Calculated properties

Q: What does r2SCAN-L give for Zr3RhPd2Al3 (P-62m) (remark: doubtful: it includes the strain energy of another functional's geometry)?
A: The formation energy is -0.76 eV/atom.

Q: What does GGA-PBEsol give for rhombohedral Sr2BiSbO6 (No. 148)?
A: The elastic constant C33 is 176.5 GPa, the elastic constant C44 is 32.44 GPa, the highest zone-centre vibration of the computed cell is 654.8 cm⁻¹, the Poisson's ratio (Hill average) is 0.349, the longitudinal speed of sound in a polycrystal is 5.150 km/s and the transverse speed of sound in a polycrystal is 2.477 km/s.

Q: What does PET-OMat-S (machine-learned potential) give for IrAg5 (Cmmm)?
A: The formation energy is 0.24 eV/atom.

Task: estimate the AM05+U result for monoclinic Cu2NiSiO4 (No. 10) (+0.8% uniaxial strain along [001]).
Answer: largest spin moment on one atom 1.741 μB, energy relative to the unstrained cell 0.412 meV/atom and uniaxial stress, positive in tension 1.890 GPa

Q: What does r²SCAN give for trigonal BaCa2SrNb2O9 (No. 164)?
A: The highest zone-centre vibration of the computed cell is 876.1 cm⁻¹.

Q: What does mBEEF give for orthorhombic Pd4Cu2InSn (No. 65)?
A: The volume is 15.1 Å³/atom.

Task: estimate the HISS result for In5GaAs2Sb4 (C2).
Answer: calculated smallest direct gap 0.505 eV

Task: estimate the SCAN result for hexagonal LiRuAs (No. 189) (remark: doubtful: it includes the strain energy of another functional's geometry).
Answer: formation energy -0.45 eV/atom